DFT results

* nitrogen vacancy near the interface of (11̄00)-oriented GaN with SiO₂, interface 1, 3.3 Å into GaN, 4×Ga coordination: TASK (remark: one site in one model; shallow levels aren't counted) stable charge with the Fermi level at the VBM of GaN 3 e, stable charge with the Fermi level at the CBM of GaN -1 e